Calculated properties

HSE06 on r2SCAN geometries predicts that a Ga atom (bonded to 4 O; 3.39 Å from the defect) at an O vacancy holding one H (charge -1; as H on metal; the missing O was bonded to 1 In, 1 Ga and 2 Zn; nearest metals Ga at 1.2 Å, Ga at 1.7 Å, Ga at 2.8 Å, Zn at 3.0 Å and In at 3.3 Å) in a-InGaZnO4 (cooling rate 3 K/ps) (remark: such values missed their lab check; a learned potential made the glass; it may ionize in a larger cell; metals trap two of the electrons, and in HSE06 such forms are almost never as stable as charge +1) has a ⁷¹Ga quadrupolar coupling constant C_Q of -11.2 MHz.